{"formula": "B20 MnSi", "sg": "P213", "xc": "WC", "DOS within ~0.2 eV of EF [states/eV per atom]": 0.675, "spin polarisation of the electronic states near the Fermi level [%]": -35.73, "largest single-site spin moment (m_max) [μB]": 0.942, "measured": "ordered moment 0.4 μB (cubic B20, for Mn, helimagnetic ordered state)"}
{"formula": "B2 AlNi", "xc": "PBE", "DOS within ~0.2 eV of EF [states/eV per atom]": 0.416, "mean Fermi velocity ⟨vF⟩ [10⁵ m/s]": 7.308}
{"formula": "PtNi(10-10)", "sg": "R-3m", "case": "6.2 Å film", "xc": "PBEsol", "DOS within ~0.2 eV of EF [states/eV per atom]": 1.639, "spin polarisation of the electronic states near the Fermi level [%]": -55.89, "largest single-site spin moment (m_max) [μB]": 0.869}
{"formula": "hcp Ag(0001)", "case": "4.7 Å film", "xc": "PBEsol", "DOS within ~0.2 eV of EF [states/eV per atom]": 0.292}
{"formula": "Mn₂As(100)", "sg": "P4/nmm", "case": "3.6 Å film", "xc": "PBEsol", "DOS within ~0.2 eV of EF [states/eV per atom]": 0.924, "spin polarisation of the electronic states near the Fermi level [%]": -29.77, "largest single-site spin moment (m_max) [μB]": 3.162}
{"formula": "ZnSiS3", "sg": "R3m", "case": "sheet, 3 layers", "xc": "PBE+D3(BJ)", "DOS within ~0.2 eV of EF [states/eV per atom]": 0.240}
{"formula": "MnNbAs2", "sg": "P-3m1", "xc": "PBEsol", "DOS within ~0.2 eV of EF [states/eV per atom]": 0.617, "mean Fermi velocity ⟨vF⟩ [10⁵ m/s]": 3.046, "spin polarisation of the electronic states near the Fermi level [%]": -22.21, "largest single-site spin moment (m_max) [μB]": 2.239}
{"formula": "TaSiAs", "sg": "P4/nmm", "xc": "PBEsol", "DOS within ~0.2 eV of EF [states/eV per atom]": 0.243}
{"formula": "ordered Zr₀.₅Ti₀.₅Si₂(010)", "sg": "Pmmn", "case": "5.4 Å film", "xc": "LDA", "DOS within ~0.2 eV of EF [states/eV per atom]": 0.499}
{"formula": "B1 LaSb(001)", "case": "13.1 Å film", "xc": "PBE", "remark": "doubtful", "DOS within ~0.2 eV of EF [states/eV per atom]": 0.102}
{"formula": "Al₂CoIr", "sg": "P4/mmm", "xc": "PBEsol", "DOS within ~0.2 eV of EF [states/eV per atom]": 0.314, "mean Fermi velocity ⟨vF⟩ [10⁵ m/s]": 3.927, "spin polarisation of the electronic states near the Fermi level [%]": 14.65, "largest single-site spin moment (m_max) [μB]": 0.245}
{"formula": "C11b Zr₂Cu(110)", "case": "4.5 Å film", "xc": "LDA", "DOS within ~0.2 eV of EF [states/eV per atom]": 1.567}
{"formula": "Ni₂Co₃(001)", "sg": "C2/m", "case": "11.6 Å film", "xc": "r2SCAN", "DOS within ~0.2 eV of EF [states/eV per atom]": 0.885, "spin polarisation of the electronic states near the Fermi level [%]": -72.50, "largest single-site spin moment (m_max) [μB]": 1.981}
{"formula": "In", "case": "(10-11) film, about 12 Å thick, with Sn for the outermost In", "xc": "PBE+rVV10L", "DOS within ~0.2 eV of EF [states/eV per atom]": 0.470}
{"formula": "L12 Pt3Mn", "sg": "Pm-3m", "case": "(111) surface, 11.3 Å film", "xc": "r2SCAN", "DOS within ~0.2 eV of EF [states/eV per atom]": 0.761, "spin polarisation of the electronic states near the Fermi level [%]": 14.74, "largest single-site spin moment (m_max) [μB]": 4.248}
{"formula": "NbSiAs", "sg": "P4/nmm", "case": "(100) surface, 7.0 Å film", "xc": "PBE", "DOS within ~0.2 eV of EF [states/eV per atom]": 0.598}